DFT results

reduced-density amorphous InGaZnO4 (ρ = 5.53 g cm⁻³), In atom (with a share of the trapped electrons; neighbours O at 2.15, 2.15, 2.15 and 2.47 Å; nearest metal In at 2.75 Å; 2.03 Å from the defect) at an O vacancy (charge 0; the missing O was bonded to 2 In and 1 Ga; nearest metals In at 1.5 Å, In at 2.0 Å, Ga at 2.9 Å, Ga at 3.2 Å and In at 3.2 Å) | LAK ΔSCF on r2SCAN geometries (remark: not checked against measurements; a learned potential made the glass) | ΔEB(In 3d) with respect to the pristine-film In average: -0.22 eV
In2O3 in the amorphous phase, In atom (neighbours O at 2.03, 2.05, 2.15, 2.20 and 2.22 Å; nearest metal In at 3.12 Å; 2.31 Å from the defect) at an O vacancy (charge +2; the missing O was bonded to 4 In; nearest metals In at 1.9 Å, In at 2.3 Å, In at 2.6 Å, In at 2.8 Å and In at 3.0 Å) | LAK ΔSCF on r2SCAN geometries (remark: not checked against measurements; a learned potential made the glass; without the cell's charged background, about 0.2 eV higher per unit of positive charge) | ΔEB(In 3d) with respect to the pristine-film In average: 0.47 eV